Calculated properties

indium aluminum nitride (InAl2N3) in Cmc21, O-for-N substitution (ON) by a hydrogen-like model (on r2SCAN's band mass) (remark: a hydrogen-like estimate) → O donor level below the conduction band minimum (HSE06) 0.04 eV, distance of the deepest charge transition level from the closer band edge, calculated with HSE06 0.04 eV
AgHF2 in P-6m2 by HSE06 hybrid DFT → computed band gap Eg 3.5 eV
Si3O5S in C2/m by r2SCAN+rVV10 → layer exfoliation energy 7.3 meV/Å^2
RbIn4As3Te2 in P-4m2 by r2SCAN meta-GGA → formation enthalpy -0.6 eV atom⁻¹
Cu4Ga3BTe8 in C2 by HSE06 hybrid DFT → computed band gap Eg 1.5 eV
LiSr7Cu24O32 in Cmm2 by r2SCAN+U → average volume per atom 13 Å³ per atom
copper aluminum telluride (CuAlTe2) in P-3m1 by r2SCAN meta-GGA → formation enthalpy -0.3 eV atom⁻¹
BaAgTeF in P4/nmm by a search for surface states (r2SCAN+rVV10) → computed energy range of the band gap covered by surface states 0.33 eV, computed energy by which filled surface states extend into the bandgap 0.33 eV, computed extension of empty surface states into the gap from the conduction band edge 0.00 eV
Ta4MnAl7 intermetallic in R-3m, (01-12) slab by r2SCAN meta-GGA → specific surface energy 1.9 J m-2
ordered Ge0.375Si0.625 in Pmma by r2SCAN+rVV10 → D_calc 3.55 g/cm³, energy relative to competing phases 8 meV atom⁻¹, cohesive energy 4.53 eV atom⁻¹
YZr2NbSnC3 in P63mc by r2SCAN meta-GGA → computed band gap Eg 0.0 eV
scandium tantalum carbide (Sc4TaC4) in C2/m by r2SCAN meta-GGA (remark: the magnetic order is undecided) → net magnetization 0.1 Bohr magnetons per atom
NdAgO2 in R-3m by a search for surface states (r2SCAN) (remark: 4f levels left out) → semilocal-DFT surface bandgap 2.74 eV
calcium tin telluride (CaSn4Te5) in C2/m by HSE06 hybrid DFT → computed direct band gap 0.85 eV, computed Eg (with SOC) 0.68 eV
UW4Te11O48 in P-1 by r2SCANh → formation enthalpy -1.4 eV atom⁻¹
YOs3Be2Al6 in P6/mmm, (0001) surface by r2SCAN meta-GGA → WF 3.7 eV